r2SCAN+rVV10 with HSE06 band edges predicts that Cu (001)/tetragonal zirconia-type HfO2 (101) has a Schottky barrier Φn of 2.19 eV.
r²SCAN predicts that Al5TiO9 (space group P-1) has a K0 of 250 GPa.